[HSE06 ΔSCF on r2SCAN+rVV10 geometries] amorphous SiO2 with 4.1 OH groups/nm², C atom (in a molecule with no bond to the surface; bonded to H, O and C) of intact adsorbed MeCHO, coverage 0.69 × 10¹⁴ cm⁻² (remark: not checked against measurements; one small patch, and a learned potential made the glass; the surface is metastable, as it has a lower form; at best metastable, as a reacted form is lower; less sure, as electrons probably drifted into a level that the hole pulls down): core-level C 1s binding-energy shift (relative to C bonded to H, O and C in gaseous MeCHO) = 0.46 eV
[r2SCAN ΔSCF on r2SCAN+rVV10 geometries] Ru(0001) surface with a 1/4 ML p(2×2) oxygen adlayer in hcp hollow sites, C atom (bonded to 3 H and C; one of 2 alike) of intact adsorbed 3-hexyne, coverage 0.99 × 10¹⁴ cm⁻² (remark: not checked against measurements): core-level C 1s binding-energy shift (relative to C bonded to 3 H and C in gaseous hexyne, after adding the adsorbate-free surface's work function) = -1.02 eV, initial-state part of the C 1s shift (relative to C bonded to 3 H and C in gaseous hexyne, after adding the adsorbate-free surface's work function) = 1.59 eV, final-state (screening) part of the C 1s shift (relative to C bonded to 3 H and C in gaseous hexyne, after adding the adsorbate-free surface's work function) = -2.61 eV
[r2SCAN ΔSCF on r2SCAN+rVV10 geometries] O-covered Mo(110) (0.50 ML, threefold sites, 2×1), C atom (in C11H13Hf; bonded to 3 H and Hf) of reacted HfCp2Me2 (split into C11H13Hf (on O) and CH3 (on Mo)), coverage 0.89 × 10¹⁴ cm⁻² (remark: not checked against measurements; other products may be lower): core-level C 1s binding-energy shift (relative to C bonded to 3 H and Hf in gaseous HfCp2Me2, after adding the adsorbate-free surface's work function) = -0.61 eV, initial-state part of the C 1s shift (relative to C bonded to 3 H and Hf in gaseous HfCp2Me2, after adding the adsorbate-free surface's work function) = 1.42 eV, final-state (screening) part of the C 1s shift (relative to C bonded to 3 H and Hf in gaseous HfCp2Me2, after adding the adsorbate-free surface's work function) = -2.03 eV
[r2SCAN ΔSCF on r2SCAN+rVV10 geometries] bare m-HfO2(-111) surface, C atom (in C4H12NSi; bonded to 3 H and Si; one of 2 alike) of reacted SiMe2(NMe2)2 (split into C4H12NSi (on Hf and O) and C2H6N (on Hf)), coverage 0.76 × 10¹⁴ cm⁻² (remark: not checked against measurements; other products may be lower): C 1s CLS (ref.: C bonded to 3 H and 1 Si in BDMADMS gas) = 0.32 eV, C 1s core-electron binding-energy shift excluding final-state effects, relative to C coordinated by 3 H and Si in gas-phase SiMe₂(NMe₂)₂ = 1.25 eV, final-state (FS) component of the C 1s core-electron binding energy shift from C coordinated by 3 H and one Si in gas-phase bis(dimethylamino)dimethylsilane (BDMADMS) = -0.93 eV